When PbHgSe2 (R3m) is calculated with r2SCAN+rVV10 (remark: without LO-TO splitting), the top zone-centre optical mode is 172 cm-1.